Computed values

[r2SCAN meta-GGA] Pt3AuSb8 in R-3, #148, (0001) face, 11.3 Å film: calculated band gap = 0.0 eV
[HSE06 hybrid DFT] Ag4Cu in P4/mmm, #123, (1 1 0) face, 8.1 Å film: calculated band gap = 0.0 eV